Relaxed structures from a DFT study of P substituting for Ni at the coincidence interface of Pnma NiSi(010) with two sheets of graphene

They can include metastable forms and reference structures, such as a clean host or a free molecule. Learned potentials proposed many of the starting structures, and made any amorphous part.

A periodic cell (Ni47PSi48), relaxed in r2SCAN+rVV10:
96
Lattice="10.1996 0 0 0 10.0119 0 0 0 11.1134" pbc="T T T"
Ni 0.063 0.818 0.183
Ni 5.115 0.819 0.196
Ni 0.018 4.152 0.178
Ni 5.173 4.173 0.169
Ni 0.017 7.496 0.178
Ni 5.174 7.477 0.169
Si 1.647 2.528 0.711
Si 1.646 9.12 0.711
Si 6.738 2.476 0.778
Si 1.602 5.825 0.754
Si 6.769 5.825 0.757
Si 6.738 9.174 0.776
Si 3.471 4.224 1.618
Si 3.472 7.425 1.617
Si 3.404 0.82 1.72
Si 8.578 0.82 1.682
Si 8.563 4.128 1.714
Si 8.562 7.521 1.714
Ni 5.035 2.479 2.26
Ni 10.187 2.468 2.276
Ni 5.088 5.825 2.26
Ni 10.132 5.826 2.276
Ni 5.036 9.173 2.259
Ni 10.187 9.182 2.275
Ni 2.508 2.621 2.853
Ni 2.504 5.825 2.946
Ni 2.509 9.029 2.853
Ni 7.612 2.449 2.972
Ni 7.611 5.824 2.955
Ni 7.612 9.201 2.971
Si 1.12 0.819 3.502
Si 6.035 4.149 3.521
Si 0.899 4.166 3.535
Si 0.898 7.485 3.536
Si 6.034 7.502 3.52
Si 5.951 0.82 3.567
Si 4.174 2.596 4.403
Si 4.198 5.825 4.444
Si 4.175 9.055 4.403
Si 9.322 2.449 4.458
Si 9.274 5.824 4.474
Si 9.32 9.198 4.458
Ni 7.67 0.819 5.043
Ni 7.699 4.124 5.049
Ni 2.586 4.192 5.047
Ni 2.587 7.459 5.047
Ni 7.698 7.525 5.048
P 2.55 0.817 5.448
Ni 0.074 0.817 5.732
Ni 4.966 0.82 5.712
Ni 0.024 4.146 5.728
Ni 5.152 4.181 5.733
Ni 0.024 7.502 5.729
Ni 5.152 7.47 5.732
Si 6.71 2.467 6.307
Si 1.618 5.825 6.329
Si 6.767 5.825 6.293
Si 6.711 9.183 6.306
Si 1.646 2.636 6.437
Si 1.646 9.013 6.437
Si 8.544 0.818 7.215
Si 8.54 4.14 7.244
Si 3.475 4.189 7.246
Si 3.476 7.461 7.246
Si 8.538 7.511 7.243
Si 3.538 0.818 7.616
Ni 5.057 2.521 7.837
Ni 5.083 5.825 7.816
Ni 10.128 5.826 7.822
Ni 5.057 9.131 7.837
Ni 10.136 2.479 7.85
Ni 10.135 9.169 7.851
Ni 7.6 2.466 8.511
Ni 2.499 5.825 8.509
Ni 7.609 5.826 8.5
Ni 7.599 9.184 8.511
Ni 2.496 2.57 8.584
Ni 2.496 9.077 8.584
Si 0.917 0.818 9.1
Si 5.996 0.82 9.109
Si 0.868 4.185 9.111
Si 6.032 4.163 9.099
Si 0.868 7.465 9.113
Si 6.033 7.489 9.098
Si 9.278 2.474 10.037
Si 4.212 5.825 9.999
Si 9.261 5.824 10.034
Si 9.277 9.174 10.037
Si 4.194 2.513 10.061
Si 4.195 9.137 10.06
Ni 2.593 0.819 10.607
Ni 7.684 0.82 10.614
Ni 7.694 4.139 10.62
Ni 2.586 4.208 10.574
Ni 2.587 7.442 10.574
Ni 7.694 7.509 10.619

A periodic cell (C84Ni64PSi65), relaxed in r2SCAN+rVV10 with the first 58 atoms held:
214
Lattice="5.0979 5.5565 0 -10.1958 11.1131 0 0.3987 -1.5391 21.9629" pbc="T T T"
C 0.135 -0.316 16.065
C -0.919 0.656 16.063
C 1.834 1.535 16.065
C -0.594 2.065 16.065
C 0.781 2.507 16.068
C -3.021 2.595 16.069
C -1.647 3.036 16.068
C 3.533 3.387 16.069
C 1.106 3.917 16.067
C -1.322 4.446 16.077
C 2.48 4.359 16.07
C 0.053 4.889 16.073
C -3.749 4.976 16.093
C -2.375 5.417 16.093
C 2.805 5.77 16.07
C -4.802 5.947 16.101
C 0.378 6.3 16.075
C 1.752 6.742 16.068
C -2.049 6.828 16.102
C -0.675 7.27 16.094
C -4.477 7.357 16.11
C -3.103 7.799 16.105
C -6.905 7.886 16.104
C -5.531 8.328 16.111
C -0.35 8.68 16.095
C -7.959 8.858 16.09
C 1.024 9.122 16.084
C -2.778 9.209 16.11
C -5.206 9.739 16.106
C -1.403 9.651 16.106
C -3.831 10.181 16.111
C -7.634 10.268 16.077
C -6.26 10.71 16.086
C -1.078 11.061 16.106
C -8.687 11.239 16.065
C -3.506 11.59 16.111
C -2.132 12.033 16.112
C -5.935 12.12 16.08
C -4.56 12.562 16.097
C -6.988 13.09 16.068
C -4.235 13.972 16.084
C -5.289 14.943 16.072
Si -0.189 -0.457 19.531
Si -2.741 3.088 19.543
Si 2.358 3.109 19.535
Si -5.304 5.098 19.546
Si -0.199 5.089 19.543
Si -2.754 8.647 19.548
Si -7.851 8.66 19.534
Si -5.306 10.656 19.54
Ni 0.627 1.664 19.604
Ni -1.927 6.532 19.612
Ni 3.173 6.527 19.611
Ni -4.482 7.213 19.619
Ni 0.625 7.204 19.621
Ni -7.029 12.102 19.615
Ni -1.935 12.096 19.614
Ni -4.481 12.772 19.607
Si -0.618 1.01 0.85
Si -3.168 4.695 0.841
Si 1.926 4.71 0.85
Si -5.717 6.563 0.831
Si -0.616 6.556 0.844
Si -8.276 10.269 0.837
Si -3.173 10.252 0.83
Si -5.725 12.134 0.831
Ni -2.301 2.508 0.882
Ni 0.246 3.205 0.876
Ni -7.403 8.073 0.868
Ni -2.302 8.061 0.864
Ni 0.251 8.748 0.868
Ni -4.854 8.754 0.859
Ni -7.407 13.634 0.87
Ni -4.856 14.322 0.867
Si 1.193 1.937 2.526
Si -1.348 3.79 2.525
Ni -4.763 5.287 2.508
Ni 0.333 5.292 2.531
Ni -2.214 5.969 2.509
Ni 2.881 5.973 2.531
Si -3.906 7.468 2.499
Si 1.193 7.473 2.523
Si -1.347 9.339 2.502
Si -6.454 9.366 2.495
Ni -9.865 10.859 2.521
Ni -4.766 10.859 2.498
Ni -7.318 11.549 2.499
Ni -2.218 11.53 2.491
Si -3.908 13.042 2.504
Si -6.455 14.905 2.525
Si -5.72 6.568 4.149
Ni -7.408 8.084 4.13
Ni -2.316 8.057 4.147
Ni -4.862 8.75 4.149
Si -3.169 10.234 4.126
Si -0.622 1.009 4.189
Ni -2.305 2.518 4.174
Ni 0.238 3.192 4.201
Si -3.166 4.705 4.182
Si 1.92 4.697 4.195
Si -0.632 6.558 4.189
Ni 0.247 8.751 4.171
Si -8.256 10.283 4.17
Si -5.715 12.147 4.151
Ni -7.406 13.636 4.19
Ni -4.845 14.325 4.169
Ni -2.239 11.538 5.742
Ni -4.781 5.291 5.815
Ni 0.317 5.292 5.837
Si -3.941 7.481 5.838
Si -1.361 9.32 5.813
Si -6.449 9.377 5.798
Ni -9.854 10.846 5.826
Ni -4.747 10.849 5.762
Ni -7.296 11.557 5.828
Si 1.206 1.957 5.913
Si -1.382 3.782 5.888
Si 3.8 3.763 5.869
Ni -2.248 5.967 5.857
Ni 2.855 5.962 5.853
Si 1.229 7.516 5.861
Si -3.869 13.111 5.867
Si -0.663 1.038 7.387
Ni 2.865 2.487 7.438
Si -5.897 6.559 7.4
Si -0.617 6.629 7.432
Si -3.133 10.203 7.371
Si -5.621 12.091 7.413
Si 1.923 4.58 7.5
Ni -2.374 8.062 7.462
Ni -7.424 8.247 7.478
Ni -4.89 8.724 7.532
Ni 0.23 8.8 7.451
Ni -2.35 2.615 7.62
Ni 0.153 3.174 7.559
Si -3.241 4.832 7.646
Si -8.258 10.399 7.563
Ni -4.784 14.338 7.643
Ni 0.41 5.344 8.93
Ni -5.136 5.219 9.003
Ni 2.86 5.994 9.03
Ni -4.484 10.821 8.998
Ni 0.274 -0.057 9.132
Si 3.696 3.887 9.146
Ni -2.092 6.253 9.144
Si -4.071 7.251 9.141
Si -1.384 4.102 9.216
Si 1.082 7.447 9.226
Si -6.371 9.568 9.241
Si -3.629 12.916 9.266
Si -1.087 8.55 9.419
Ni -6.372 7.328 9.538
Ni -5.961 12.833 9.466
Si -0.651 1.983 9.634
Si -2.251 10.789 9.638
P -7.72 11.374 9.614
C 1.46 5.294 12.747
C 0.166 -0.35 12.762
C 0.49 1.059 12.776
C 1.864 1.502 12.777
C -1.939 1.589 12.764
C -0.563 2.031 12.774
C 2.188 2.912 12.758
C -0.238 3.442 12.77
C 3.563 3.355 12.754
C 1.136 3.884 12.754
C -2.666 3.97 12.757
C -1.291 4.413 12.763
C 3.888 4.764 12.753
C -3.718 4.942 12.761
C 2.835 5.736 12.752
C -0.967 5.822 12.759
C 0.408 6.265 12.755
C -3.394 6.351 12.769
C -2.019 6.793 12.767
C -5.821 6.88 12.781
C -4.446 7.322 12.778
C 0.732 7.674 12.761
C -6.874 7.852 12.781
C 2.107 8.117 12.759
C -1.696 8.203 12.778
C -0.32 8.646 12.772
C -4.122 8.732 12.782
C -2.748 9.173 12.788
C -6.55 9.263 12.786
C -5.174 9.704 12.783
C -8.977 9.791 12.771
C 0.005 10.056 12.771
C -7.603 10.233 12.789
C -2.423 10.585 12.789
C -1.047 11.027 12.787
C -4.85 11.114 12.784
C -7.279 11.643 12.788
C -3.477 11.558 12.793
C -5.904 12.086 12.777
C -3.152 12.966 12.784
C -5.579 13.496 12.761
C -4.204 13.938 12.77
Si 1.608 0.403 21.145
Si -0.93 2.231 21.146
Ni -4.37 3.76 21.146
Si -3.483 5.94 21.139
Si 1.619 5.941 21.148
Si -6.042 7.804 21.143
Si -0.934 7.795 21.144
Ni -6.926 9.988 21.149
Si -3.49 11.51 21.142
Si -6.035 13.361 21.145
Ni 0.729 3.761 21.152
Ni -1.819 4.418 21.161
Ni 3.284 4.427 21.164
Ni -9.472 9.33 21.152
Ni -4.378 9.326 21.151
Ni -1.827 9.982 21.156

A periodic cell (C84Ni64PSi65), relaxed in r2SCAN+rVV10 with the first 58 atoms held:
214
Lattice="5.0979 5.5565 0 -10.1958 11.1131 0 0.3987 -1.5391 21.9629" pbc="T T T"
C 0.135 -0.316 16.065
C -0.919 0.656 16.063
C 1.834 1.535 16.065
C -0.594 2.065 16.065
C 0.781 2.507 16.068
C -3.021 2.595 16.069
C -1.647 3.036 16.068
C 3.533 3.387 16.069
C 1.106 3.917 16.067
C -1.322 4.446 16.077
C 2.48 4.359 16.07
C 0.053 4.889 16.073
C -3.749 4.976 16.093
C -2.375 5.417 16.093
C 2.805 5.77 16.07
C -4.802 5.947 16.101
C 0.378 6.3 16.075
C 1.752 6.742 16.068
C -2.049 6.828 16.102
C -0.675 7.27 16.094
C -4.477 7.357 16.11
C -3.103 7.799 16.105
C -6.905 7.886 16.104
C -5.531 8.328 16.111
C -0.35 8.68 16.095
C -7.959 8.858 16.09
C 1.024 9.122 16.084
C -2.778 9.209 16.11
C -5.206 9.739 16.106
C -1.403 9.651 16.106
C -3.831 10.181 16.111
C -7.634 10.268 16.077
C -6.26 10.71 16.086
C -1.078 11.061 16.106
C -8.687 11.239 16.065
C -3.506 11.59 16.111
C -2.132 12.033 16.112
C -5.935 12.12 16.08
C -4.56 12.562 16.097
C -6.988 13.09 16.068
C -4.235 13.972 16.084
C -5.289 14.943 16.072
Si -0.189 -0.457 19.531
Si -2.741 3.088 19.543
Si 2.358 3.109 19.535
Si -5.304 5.098 19.546
Si -0.199 5.089 19.543
Si -2.754 8.647 19.548
Si -7.851 8.66 19.534
Si -5.306 10.656 19.54
Ni 0.627 1.664 19.604
Ni -1.927 6.532 19.612
Ni 3.173 6.527 19.611
Ni -4.482 7.213 19.619
Ni 0.625 7.204 19.621
Ni -7.029 12.102 19.615
Ni -1.935 12.096 19.614
Ni -4.481 12.772 19.607
Si -0.618 1.014 0.849
Si -3.168 4.701 0.845
Si 1.929 4.716 0.849
Si -5.723 6.563 0.838
Si -0.619 6.559 0.847
Si -8.276 10.27 0.845
Si -3.176 10.256 0.834
Si -5.731 12.128 0.839
Ni -2.301 2.513 0.877
Ni 0.25 3.207 0.882
Ni -7.406 8.07 0.864
Ni -2.304 8.064 0.87
Ni -4.855 8.754 0.867
Ni 0.249 8.753 0.873
Ni -7.406 13.635 0.882
Ni -4.857 14.321 0.87
Si 1.194 1.937 2.534
Si -1.349 3.792 2.524
Ni -4.768 5.29 2.516
Ni 0.335 5.299 2.53
Ni -2.218 5.973 2.519
Ni 2.888 5.985 2.526
Si -3.912 7.471 2.51
Si 1.2 7.481 2.525
Si -1.356 9.342 2.51
Si -6.46 9.355 2.505
Ni -9.864 10.866 2.529
Ni -4.774 10.853 2.508
Ni -7.321 11.54 2.523
Ni -2.223 11.528 2.502
Si -3.91 13.033 2.499
Si -6.456 14.92 2.522
Ni -7.417 8.073 4.136
Si -3.184 10.243 4.149
Si -0.62 1.019 4.203
Ni -2.297 2.523 4.187
Ni 0.247 3.213 4.189
Si -3.166 4.7 4.183
Si 1.936 4.73 4.205
Si -5.734 6.561 4.168
Si -0.626 6.569 4.182
Ni -2.321 8.064 4.159
Ni -4.871 8.743 4.166
Ni 0.24 8.753 4.17
Si -8.274 10.266 4.183
Si -5.722 12.134 4.168
Ni -7.403 13.65 4.185
Ni -4.855 14.32 4.155
Si 3.774 3.811 5.843
Ni -4.783 5.278 5.809
Ni 0.331 5.298 5.828
Ni -2.235 5.979 5.835
Si -3.933 7.47 5.846
Si 1.223 7.501 5.843
Si -6.473 9.329 5.834
Si -1.379 9.333 5.835
Ni -4.778 10.827 5.805
Ni -7.319 11.542 5.823
Ni -2.255 11.529 5.781
Si -3.895 13.081 5.846
Si 1.19 1.957 5.869
Si -1.357 3.79 5.883
Ni 2.889 6.001 5.889
Ni -9.862 10.88 5.865
Ni 2.806 2.54 7.443
Ni 0.248 8.773 7.423
Si -3.207 10.199 7.428
Si -5.67 12.138 7.393
Si 1.931 4.693 7.533
Si -5.862 6.482 7.464
Si -0.616 6.584 7.473
Ni -7.437 8.098 7.472
Ni -2.349 8.068 7.478
Si -8.263 10.271 7.523
Ni -4.883 14.327 7.528
Si -0.614 1.083 7.556
Ni -2.315 2.603 7.592
Ni 0.25 3.206 7.553
Si -3.228 4.808 7.597
Ni -4.897 8.663 7.562
Ni 0.417 -0.166 9.038
Ni -5.039 5.188 9.048
Ni 0.381 5.32 9.036
Ni 2.895 6.026 9.033
Ni -4.701 10.815 9.029
Ni -7.175 11.564 9.023
Si -1.385 3.985 9.13
Ni -2.121 6.172 9.125
Si -4.06 7.251 9.112
Si 1.294 1.951 9.239
Si 3.751 3.943 9.178
Si 1.123 7.449 9.179
Si -6.469 9.411 9.168
Si -1.056 8.57 9.386
Si -2.18 11.014 9.45
Si -5.05 13.041 9.561
P -2.736 13.219 9.734
Ni -7.085 13.509 10.627
C 2.34 2.788 12.638
C 0.321 -0.474 12.713
C 0.643 0.933 12.694
C 2.018 1.367 12.701
C -1.781 1.467 12.672
C -0.408 1.908 12.67
C 3.727 3.231 12.676
C -0.085 3.321 12.675
C -2.511 3.847 12.704
C 1.282 3.769 12.662
C -1.137 4.292 12.694
C 4.046 4.649 12.692
C -3.563 4.819 12.73
C 1.613 5.171 12.671
C 2.993 5.614 12.671
C -0.812 5.7 12.706
C 0.561 6.143 12.694
C -3.238 6.228 12.743
C -1.865 6.671 12.73
C 0.888 7.553 12.71
C 2.262 7.995 12.694
C -1.539 8.081 12.75
C -0.164 8.524 12.74
C 0.161 9.932 12.748
C -5.663 6.756 12.798
C -4.29 7.199 12.773
C -6.715 7.726 12.827
C -3.965 8.607 12.784
C -6.392 9.134 12.809
C -2.592 9.051 12.779
C -5.019 9.577 12.801
C -8.821 9.665 12.76
C -7.447 10.105 12.779
C -2.266 10.461 12.796
C -0.891 10.904 12.782
C -4.693 10.988 12.818
C -3.318 11.432 12.826
C -7.121 11.511 12.762
C -5.742 11.955 12.813
C -2.992 12.839 12.84
C -5.413 13.365 12.789
C -4.045 13.812 12.815
Si 1.609 0.404 21.149
Si -0.929 2.233 21.147
Si -3.485 5.942 21.142
Si 1.617 5.943 21.149
Si -6.042 7.804 21.145
Si -0.935 7.795 21.146
Si -3.492 11.508 21.142
Si -6.034 13.36 21.149
Ni -4.371 3.762 21.155
Ni 0.729 3.763 21.156
Ni -1.821 4.419 21.158
Ni 3.283 4.428 21.157
Ni -9.471 9.331 21.155
Ni -4.38 9.326 21.154
Ni -6.927 9.987 21.154
Ni -1.827 9.981 21.151

A periodic cell (C84Ni65Si65), relaxed in r2SCAN+rVV10 with the first 58 atoms held:
214
Lattice="5.0979 5.5565 0 -10.1958 11.1131 0 0.3987 -1.5391 21.9629" pbc="T T T"
C 0.135 -0.316 16.065
C -0.919 0.656 16.063
C 1.834 1.535 16.065
C -0.594 2.065 16.065
C 0.781 2.507 16.068
C -3.021 2.595 16.069
C -1.647 3.036 16.068
C 3.533 3.387 16.069
C 1.106 3.917 16.067
C -1.322 4.446 16.077
C 2.48 4.359 16.07
C 0.053 4.889 16.073
C -3.749 4.976 16.093
C -2.375 5.417 16.093
C 2.805 5.77 16.07
C -4.802 5.947 16.101
C 0.378 6.3 16.075
C 1.752 6.742 16.068
C -2.049 6.828 16.102
C -0.675 7.27 16.094
C -4.477 7.357 16.11
C -3.103 7.799 16.105
C -6.905 7.886 16.104
C -5.531 8.328 16.111
C -0.35 8.68 16.095
C -7.959 8.858 16.09
C 1.024 9.122 16.084
C -2.778 9.209 16.11
C -5.206 9.739 16.106
C -1.403 9.651 16.106
C -3.831 10.181 16.111
C -7.634 10.268 16.077
C -6.26 10.71 16.086
C -1.078 11.061 16.106
C -8.687 11.239 16.065
C -3.506 11.59 16.111
C -2.132 12.033 16.112
C -5.935 12.12 16.08
C -4.56 12.562 16.097
C -6.988 13.09 16.068
C -4.235 13.972 16.084
C -5.289 14.943 16.072
Si -0.189 -0.457 19.531
Si -2.741 3.088 19.543
Si 2.358 3.109 19.535
Si -5.304 5.098 19.546
Si -0.199 5.089 19.543
Si -2.754 8.647 19.548
Si -7.851 8.66 19.534
Si -5.306 10.656 19.54
Ni 0.627 1.664 19.604
Ni -1.927 6.532 19.612
Ni 3.173 6.527 19.611
Ni -4.482 7.213 19.619
Ni 0.625 7.204 19.621
Ni -7.029 12.102 19.615
Ni -1.935 12.096 19.614
Ni -4.481 12.772 19.607
Si -3.159 4.696 0.844
Si -5.724 6.56 0.841
Si -0.611 6.554 0.849
Si -8.278 10.268 0.848
Si -3.175 10.253 0.836
Si -5.736 12.124 0.843
Si -0.619 1.008 0.852
Ni -2.297 2.507 0.877
Ni 0.25 3.201 0.886
Si 1.93 4.713 0.853
Ni -7.409 8.068 0.867
Ni -2.297 8.061 0.864
Ni 0.257 8.748 0.877
Ni -4.856 8.751 0.875
Ni -7.41 13.631 0.882
Ni -4.859 14.317 0.875
Si 1.188 1.933 2.543
Si -1.343 3.779 2.532
Ni -4.756 5.282 2.514
Ni 0.341 5.29 2.536
Ni -2.203 5.965 2.515
Ni 2.891 5.974 2.54
Si -3.894 7.458 2.498
Si 1.209 7.472 2.527
Si -6.474 9.349 2.513
Si -1.347 9.34 2.506
Ni -4.78 10.85 2.512
Ni -9.872 10.858 2.532
Ni -7.329 11.535 2.53
Ni -2.222 11.527 2.502
Si -3.911 13.03 2.508
Si -6.466 14.909 2.529
Ni -4.858 8.741 4.133
Si -3.17 10.236 4.138
Si -0.619 1.002 4.222
Ni -2.293 2.512 4.203
Ni 0.245 3.202 4.212
Si -3.138 4.692 4.182
Si 1.929 4.726 4.225
Si -5.726 6.565 4.15
Si -0.615 6.557 4.192
Ni -7.422 8.065 4.163
Ni -2.303 8.057 4.151
Ni 0.256 8.746 4.166
Si -8.293 10.259 4.191
Si -5.742 12.126 4.174
Ni -7.415 13.647 4.204
Ni -4.872 14.309 4.159
Ni -4.759 5.271 5.766
Si -3.894 7.478 5.812
Si -6.428 9.344 5.809
Si -1.367 9.335 5.818
Ni -4.755 10.816 5.782
Ni -7.348 11.524 5.84
Ni -2.249 11.514 5.778
Si -3.939 13.051 5.848
Si 1.182 1.948 5.896
Si -1.358 3.788 5.906
Si 3.768 3.782 5.885
Ni 0.33 5.304 5.86
Ni -2.224 5.966 5.855
Ni 2.884 5.991 5.907
Si 1.228 7.52 5.873
Ni -9.87 10.857 5.889
Ni -7.377 8.042 7.333
Si -5.766 6.533 7.365
Ni 0.225 8.819 7.449
Si -5.728 12.08 7.38
Ni 2.783 2.522 7.52
Si -0.613 6.616 7.49
Ni -2.337 8.097 7.461
Ni -4.813 8.661 7.546
Si -8.268 10.167 7.539
Si -3.147 10.229 7.49
Si -0.615 1.055 7.571
Ni -2.31 2.617 7.613
Ni 0.243 3.19 7.597
Si 1.913 4.693 7.553
Ni -4.933 14.255 7.58
Si -3.317 4.872 7.683
Ni 2.894 6.026 9.036
Ni -4.701 10.832 8.988
Ni 0.404 -0.282 9.051
Si -1.411 4.05 9.11
Ni 0.377 5.35 9.057
Ni -2.124 6.24 9.141
Si -6.353 9.299 9.135
Ni -0.412 10.747 9.082
Ni -7.186 11.476 9.058
Si 1.215 1.824 9.232
Si -4.179 7.114 9.176
Si 1.169 7.473 9.186
Si -2.492 11.945 9.185
Si 3.678 3.946 9.259
Si -1.036 8.468 9.42
Ni -3.307 14.104 9.478
Si -5.241 12.923 9.641
Ni 2.942 2.332 10.618
C -0.97 0.743 12.733
C 0.401 1.184 12.734
C -2.024 1.716 12.711
C 0.72 2.593 12.703
C 2.1 3.043 12.674
C -1.7 3.124 12.702
C -0.325 3.566 12.698
C -2.752 4.097 12.708
C 2.431 4.457 12.715
C 0.002 4.977 12.696
C 1.377 5.422 12.707
C -2.425 5.505 12.715
C -1.05 5.948 12.712
C -4.851 6.034 12.737
C -3.477 6.476 12.733
C 1.701 6.831 12.715
C -5.903 7.005 12.745
C -0.725 7.357 12.732
C 0.648 7.801 12.723
C -3.152 7.885 12.741
C -1.778 8.328 12.742
C -5.579 8.413 12.743
C -8.007 8.943 12.746
C -4.205 8.856 12.742
C 0.972 9.21 12.72
C -6.632 9.385 12.744
C -1.454 9.739 12.746
C -0.08 10.182 12.732
C -3.88 10.266 12.749
C -6.307 10.791 12.748
C -8.742 11.324 12.74
C -7.364 11.759 12.724
C -7.033 13.176 12.709
C 3.805 4.894 12.751
C -9.063 9.917 12.754
C -2.505 10.709 12.754
C -4.933 11.238 12.76
C -2.179 12.118 12.757
C -4.603 12.647 12.786
C -3.232 13.09 12.768
C -5.65 13.625 12.771
C -5.335 15.036 12.776
Si 1.608 0.402 21.15
Si -0.926 2.23 21.147
Si -3.485 5.943 21.143
Si 1.619 5.941 21.149
Si -6.042 7.8 21.149
Si -0.932 7.795 21.146
Si -3.493 11.507 21.144
Ni -4.369 3.762 21.159
Ni 0.731 3.761 21.158
Ni -1.818 4.418 21.155
Ni 3.285 4.425 21.157
Ni -9.472 9.328 21.158
Ni -4.381 9.325 21.159
Ni -6.928 9.985 21.153
Ni -1.828 9.98 21.152
Si -6.034 13.356 21.151

A periodic cell (C84Ni64PSi65), relaxed in r2SCAN+rVV10 with the first 58 atoms held:
214
Lattice="5.0979 5.5565 0 -10.1958 11.1131 0 0.3987 -1.5391 21.9629" pbc="T T T"
C 0.135 -0.316 16.065
C -0.919 0.656 16.063
C 1.834 1.535 16.065
C -0.594 2.065 16.065
C 0.781 2.507 16.068
C -3.021 2.595 16.069
C -1.647 3.036 16.068
C 3.533 3.387 16.069
C 1.106 3.917 16.067
C -1.322 4.446 16.077
C 2.48 4.359 16.07
C 0.053 4.889 16.073
C -3.749 4.976 16.093
C -2.375 5.417 16.093
C 2.805 5.77 16.07
C -4.802 5.947 16.101
C 0.378 6.3 16.075
C 1.752 6.742 16.068
C -2.049 6.828 16.102
C -0.675 7.27 16.094
C -4.477 7.357 16.11
C -3.103 7.799 16.105
C -6.905 7.886 16.104
C -5.531 8.328 16.111
C -0.35 8.68 16.095
C -7.959 8.858 16.09
C 1.024 9.122 16.084
C -2.778 9.209 16.11
C -5.206 9.739 16.106
C -1.403 9.651 16.106
C -3.831 10.181 16.111
C -7.634 10.268 16.077
C -6.26 10.71 16.086
C -1.078 11.061 16.106
C -8.687 11.239 16.065
C -3.506 11.59 16.111
C -2.132 12.033 16.112
C -5.935 12.12 16.08
C -4.56 12.562 16.097
C -6.988 13.09 16.068
C -4.235 13.972 16.084
C -5.289 14.943 16.072
Si -0.189 -0.457 19.531
Si -2.741 3.088 19.543
Si 2.358 3.109 19.535
Si -5.304 5.098 19.546
Si -0.199 5.089 19.543
Si -2.754 8.647 19.548
Si -7.851 8.66 19.534
Si -5.306 10.656 19.54
Ni 0.627 1.664 19.604
Ni -1.927 6.532 19.612
Ni 3.173 6.527 19.611
Ni -4.482 7.213 19.619
Ni 0.625 7.204 19.621
Ni -7.029 12.102 19.615
Ni -1.935 12.096 19.614
Ni -4.481 12.772 19.607
Si -3.163 4.687 0.836
Si -5.731 6.564 0.829
Si -0.613 6.552 0.846
Si -8.279 10.279 0.846
Si -3.182 10.254 0.831
Si -5.727 12.136 0.832
Si -0.608 1.011 0.852
Ni -2.293 2.505 0.877
Ni 0.256 3.206 0.884
Si 1.934 4.717 0.853
Ni -7.411 8.077 0.873
Ni -2.303 8.058 0.858
Ni 0.253 8.744 0.864
Ni -4.86 8.756 0.863
Ni -7.403 13.64 0.879
Ni -4.856 14.328 0.861
Si 1.2 1.95 2.547
Si -1.337 3.779 2.529
Ni -4.771 5.278 2.492
Ni 0.344 5.289 2.534
Ni -2.216 5.958 2.502
Ni 2.9 5.979 2.536
Si -3.916 7.452 2.484
Si 1.205 7.468 2.515
Si -1.359 9.338 2.49
Si -6.466 9.372 2.5
Ni -9.858 10.873 2.538
Ni -4.776 10.865 2.503
Ni -2.232 11.53 2.496
Ni -7.319 11.554 2.517
Si -3.917 13.05 2.507
Si -6.443 14.918 2.525
Si -5.74 6.553 4.14
Ni -2.329 8.043 4.123
Ni -7.415 8.089 4.134
Ni -4.873 8.735 4.129
Ni 0.236 8.74 4.145
Si -3.185 10.223 4.121
Si -0.601 1.017 4.226
Ni -2.296 2.509 4.182
Ni 0.26 3.21 4.221
Si -3.174 4.684 4.159
Si 1.955 4.728 4.219
Si -0.631 6.557 4.171
Si -8.272 10.3 4.204
Si -5.719 12.158 4.16
Ni -7.389 13.662 4.201
Ni -4.848 14.342 4.179
Ni -2.26 11.511 5.746
Ni -4.8 5.249 5.787
Ni 0.329 5.3 5.819
Ni -2.253 5.955 5.812
Si -3.954 7.437 5.799
Si 1.201 7.505 5.842
Si -1.38 9.29 5.79
Si -6.442 9.362 5.794
Ni -4.763 10.848 5.763
Si 1.247 1.987 5.909
Si -1.392 3.799 5.869
Si 3.82 3.802 5.894
Ni 2.893 6.011 5.898
Ni -9.838 10.906 5.913
Ni -7.288 11.57 5.857
Si -3.903 13.084 5.85
Si -5.89 6.468 7.403
Ni -2.378 8.01 7.413
Ni -7.415 8.137 7.407
Ni 0.194 8.768 7.443
Si -3.164 10.141 7.361
Si -0.648 1.15 7.545
Ni 0.227 3.276 7.494
Si 1.928 4.722 7.549
Si -0.636 6.561 7.458
Ni -4.891 8.632 7.495
Si -5.618 12.075 7.471
Ni -2.373 2.637 7.587
Ni 2.892 2.563 7.557
Si -3.277 4.832 7.613
Si -8.191 10.277 7.559
Ni -4.81 14.271 7.661
Ni 0.452 -0.115 8.974
Ni -5.139 5.16 9.031
Ni 2.841 6.114 9.04
Ni -4.543 10.716 8.967
Si 1.205 1.973 9.124
Si -1.42 4.001 9.131
Si 3.776 4.126 9.149
Ni 0.352 5.332 9.056
Ni -2.152 6.206 9.138
Ni -7.14 11.625 9.109
Si -4.119 7.234 9.154
Si 1.059 7.483 9.204
Si -6.409 9.442 9.195
Si -3.59 12.813 9.173
Si -1.167 8.483 9.394
Ni -6.42 7.231 9.545
Si -2.298 10.684 9.638
P -5.761 13.219 9.847
C 0.15 -0.368 12.746
C 0.474 1.041 12.732
C -1.954 1.571 12.708
C -0.579 2.013 12.713
C 2.173 2.894 12.748
C -0.254 3.422 12.714
C 1.12 3.865 12.722
C -2.682 3.951 12.724
C -1.307 4.394 12.721
C 3.872 4.746 12.747
C -3.734 4.923 12.743
C 1.444 5.275 12.717
C 2.819 5.717 12.717
C -0.983 5.803 12.731
C 0.391 6.246 12.723
C -2.035 6.774 12.75
C 0.716 7.656 12.731
C 2.091 8.099 12.718
C 1.849 1.483 12.754
C 3.547 3.338 12.78
C -3.41 6.332 12.756
C -5.836 6.862 12.783
C -4.462 7.304 12.775
C -6.89 7.834 12.79
C -1.711 8.184 12.767
C -0.336 8.627 12.756
C -4.138 8.714 12.783
C -6.565 9.244 12.789
C -2.764 9.155 12.787
C -5.191 9.686 12.79
C -8.993 9.773 12.77
C -0.011 10.037 12.76
C -7.618 10.216 12.779
C -2.439 10.567 12.796
C -1.063 11.009 12.787
C -4.867 11.097 12.806
C -3.493 11.54 12.812
C -7.294 11.625 12.783
C -5.92 12.067 12.813
C -3.167 12.948 12.806
C -5.595 13.478 12.812
C -4.219 13.921 12.803
Si 1.61 0.405 21.149
Si -0.925 2.23 21.147
Ni -4.371 3.76 21.149
Si -3.486 5.94 21.139
Si 1.62 5.938 21.145
Si -6.044 7.804 21.146
Si -0.936 7.796 21.143
Ni -4.381 9.327 21.149
Si -3.49 11.51 21.141
Si -6.035 13.363 21.145
Ni 0.732 3.76 21.155
Ni -1.82 4.416 21.157
Ni 3.287 4.428 21.16
Ni -9.469 9.332 21.151
Ni -6.926 9.989 21.154
Ni -1.83 9.981 21.153
